Computed values

Compound	Symmetry	Case	Functional	CBM depth below vacuum [eV]
(11-20) ordered In0.25Al0.75P0.5Sb0.5 surface	R3m, rhombohedral	4.2-Å-thick slab	r2SCAN	3.6